First-principles data

amorphous ternary oxide containing indium and zinc in a mole ratio of 5 to 1, In atom (bonded to 5 O at 2.05 to 2.34 Å), quenched structure 4, no defects by HSE06 on r2SCAN geometries (remark: such values missed their lab check, which had only other elements; a learned potential made the glass) -> ¹¹⁵In C_Q -373 MHz
amorphous In-Ga oxide (In:Ga = 2:1), In atom (with a share of the trapped electrons; neighbours O at 2.18, 2.23, 2.24, 2.29 and 2.47 Å; nearest metal In at 2.87 Å; 3.51 Å from the defect) at interstitial H (charge -1; as a hydroxyl; nearest metals Ga at 2.4 Å, In at 2.5 Å, In at 2.7 Å, In at 2.7 Å and In at 2.8 Å) by LAK on r2SCAN geometries (remark: such values missed their lab check, which had only other elements; a learned potential made the glass; metals trap two of the electrons, and in HSE06 such forms are almost never as stable as charge +1; the sign means little, as η is near 1) -> ¹¹⁵In C_Q -210 MHz, asymmetry parameter of the nuclear quadrupole interaction 0.95
amorphous In-Zn oxide (In:Zn = 2:1), In atom (bonded to 5 O; 2.66 Å from the defect) at interstitial H (charge +1; as a hydroxyl; nearest metals Zn at 2.3 Å, In at 2.6 Å, In at 2.7 Å, In at 2.8 Å and In at 3.0 Å) by DFT-r2SCAN (remark: such values missed their lab check, which had only other elements; a learned potential made the glass; the sign means little, as η is near 1) -> ¹¹⁵In C_Q 209 MHz, asymmetry parameter of the nuclear quadrupole interaction 0.99